Simulation summary

ordered ScTe₀.₅Se₀.₅ [P6₃/mmc]
functional: PBEsol
near-Fermi-level density of states (DOS, window half-width ≈ 0.4 eV): 0.440 states/eV per atom
shear modulus (VRH average): 44.53 GPa
isotropic Young's modulus in the Voigt–Reuss–Hill (VRH) scheme: 113.2 GPa
C11: 119.8 GPa
C12: 57.39 GPa
C13: 63.62 GPa

ordered Hf₀.₈Zr₀.₂S₁.₆Te₀.₄ [P3m1], neutral vacant sulfur site (site 4 of 8), supercell of 45 atoms
functional: HSE06+D3(BJ)
near-Fermi-level density of states (DOS, window half-width ≈ 0.4 eV): 0.262 states/eV per atom

Ag3 Ba1 Sb2 [P-1], neutral vacant silver site (next to 7 Ag and 3 Sb), supercell of 24 atoms
functional: r²SCAN
near-Fermi-level density of states (DOS, window half-width ≈ 0.4 eV): 0.214 states/eV per atom

Se2 Te4 Zr3 [P-3m1], neutral vacant zirconium site (next to 6 Te), supercell of 36 atoms
functional: SG4
near-Fermi-level density of states (DOS, window half-width ≈ 0.4 eV): 0.422 states/eV per atom